With r²SCAN, we obtain for the (211) surface of FeCo7 (Im-3m) a specific surface energy of 2.74 J m⁻².

Calculations on a (11-2) slab of AgCd2InS4 (Cm) with r²SCAN+rVV10 yield a specific surface energy of 0.58 J m⁻².

Calculations on a (110) slab of Ti3IrO (Cmcm) with r²SCAN yield a specific surface energy of 2.22 J m⁻².

Calculations on a (103) slab of YCoNi (Imma) with r²SCAN yield a specific surface energy of 1.59 J m⁻².

With r²SCAN+rVV10, we obtain for a (110) slab of cubic antiperovskite Sr3PN a specific surface energy of 0.65 J m⁻².

Calculations on a (100) slab of La12Ni6Zn (Im-3) (nonmagnetic calculation) with r²SCAN yield a specific surface energy of 0.90 J m⁻².

Calculations on the (110) surface of Rb3AsS4 (I-43m) with r²SCAN yield a specific surface energy of 0.22 J m⁻².

Calculations on a (010) slab of orthorhombic CaNbO3 with PBEsol yield a specific surface energy of 1.27 J m⁻².